At the HSE06 level, MgLaCu2 (space group Fm-3m) shows an enthalpy of formation of -0.17 eV atom⁻¹.
According to MACE-MPA-0+D3(BJ) (machine-learned potential), Al4SeS3Cl4 (space group P1, no. 1) has an enthalpy of formation of -1.37 eV atom⁻¹.
According to LDA, HgMg2Ge (space group Fm-3m, no. 225) has an enthalpy of formation of -0.23 eV atom⁻¹.
At the HSE06 level, ZnSr3O (space group Pm-3m, no. 221) (remark: doubtful: it includes the strain energy of another functional's geometry) shows an enthalpy of formation of -1.08 eV atom⁻¹.